- orthorhombic indium orthovanadate: DFT-PBEsol elastic Debye temperature θ_D 416.5 K
- Y₂CoPt₃Si₄ (space group P4̄m2): DFT-r2SCAN elastic constant C13 134.3 GPa, elastic constant C33 243.6 GPa, elastic constant C44 75.80 GPa, maximum local spin moment 1.186 μ_B, ν (Hill average) 0.324, polycrystalline longitudinal sound velocity 5.136 km/s